[DFT-r2SCAN] Y8SiSe3S4 (space group R-3m), I at the Se position, 1 out of 6: a-axis lattice constant = 8.062 Å, c = 19.72 Å, mean distance between the dopant and its 6 nearest neighbours = 3.117 Å, volumetric strain based on volume per atom = 1.608 %
[DFT-HSE06] kesterite CZTS, Ti at the Sn position, 1 out of 5: a-axis lattice constant = 5.437 Å, c = 10.84 Å, mean distance between the dopant and its 4 nearest neighbours = 2.287 Å, volumetric strain based on volume per atom = -0.981 %
[DFT-r2SCAN] MgCdZn2S4 (space group I-42m), O at the S position, 1 out of 20: a-axis lattice constant = 5.504 Å, c = 11.16 Å, mean distance between the dopant and its 4 nearest neighbours = 2.093 Å, volumetric strain based on volume per atom = -2.576 %
[r²SCAN+D3(BJ)] 1T-niobium diselenide: a-axis lattice constant = 3.483 Å, c = 6.244 Å [measured: a = 3.53, c = 6.29 Å (1T)]
[DFT-PBEsol] chalcopyrite cadmium silicon phosphide, Gd at the Cd position, 1 out of 8: a-axis lattice constant = 5.733 Å, c = 10.32 Å, mean distance between the dopant and its 4 nearest neighbours = 2.684 Å, volumetric strain based on volume per atom = 1.353 %
[DFT-r2SCAN] SrPt3Al2 (space group P6/mmm), Si at the Al position, dopant: Si, 8.33%: a-axis lattice constant = 5.694 Å, c = 3.885 Å, mean distance between the dopant and its 6 nearest neighbours = 2.484 Å, volumetric strain based on volume per atom = -0.339 %
[DFT-r2SCAN] Sr2ZnAl3 (space group Cm), Ca at the Sr position (site 2 of 2), 1 out of 8: a-axis lattice constant = 11.10 Å, lattice parameter b = 4.693 Å, c = 7.819 Å, mean distance between the dopant and its 16 nearest neighbours = 3.503 Å, volumetric strain based on volume per atom = -1.325 %
[DFT-r2SCAN] cubic TiS2 (space group Fd-3m), Lu substituting for Ti, 1 in 16: a-axis lattice constant = 9.878 Å, mean distance between the dopant and its 6 nearest neighbours = 2.626 Å, volumetric strain based on volume per atom = 2.058 %
[DFT-r2SCAN] chalcopyrite ZnSnAs2 (space group I-42d), Sc substituting for Zn, 10% Sc: a-axis lattice constant = 5.903 Å, c = 11.86 Å, mean distance between the dopant and its 4 nearest neighbours = 2.632 Å, volumetric strain based on volume per atom = 2.106 %
[DFT-r2SCAN] Ca2Zn4AlGe3 (space group P-4m2), Ag substituting for Zn (site 3 of 3), 1 in 16: a-axis lattice constant = 4.160 Å, c = 10.95 Å, mean distance between the dopant and its 5 nearest neighbours = 2.603 Å, volumetric strain based on volume per atom = 0.310 %
[DFT-r2SCAN] Ti6WIr5 (space group Cmmm): a-axis lattice constant = 4.302 Å, lattice parameter b = 12.91 Å, c = 6.456 Å, ρ = 13.26 g/cm3, average nearest-neighbor distance ⟨d_NN⟩ = 2.672 Å, minimum nearest-neighbour distance = 2.657 Å
[DFT-HSE06] Cu2CoCrO4 (space group C2/m), Ga at the Cr position, 1 out of 4: a-axis lattice constant = 5.028 Å, lattice parameter b = 2.914 Å, c = 11.32 Å, mean distance between the dopant and its 6 nearest neighbours = 1.965 Å, volumetric strain based on volume per atom = 0.231 %